## NbNiAs in P-62m
DFT (PBEsol) results
C33: 253.9 GPa
C44: 96.30 GPa
Poisson's ratio (Hill): 0.336
longitudinal wave velocity of the polycrystalline aggregate: 5.835 km/s
vt (polycrystal): 2.900 km/s
ΘD (elastic): 402.8 K

## Sc2Au3Ag in P4mm
r2SCAN meta-GGA results
C33: 225.3 GPa
C44: 53.59 GPa
intraband plasma frequency ωp (isotropic average): 4.264 eV
in-plane Drude plasma frequency: 4.622 eV
free-carrier plasma energy in the c direction: 3.439 eV
direction-averaged ρλ: 17.98 10⁻¹⁶ Ω m²

## Ag2ThBr6 in P-31m
BEEF-vdW results
C33: 16.42 GPa
C44: 2.46 GPa
Poisson's ratio (Hill): 0.340

## Cu2InAlTe4 in I-4
DFT (PBEsol) results
C33: 72.77 GPa
C44: 31.12 GPa
Poisson's ratio (Hill): 0.314
longitudinal wave velocity of the polycrystalline aggregate: 3.845 km/s
vt (polycrystal): 2.001 km/s
ΘD (elastic): 219.1 K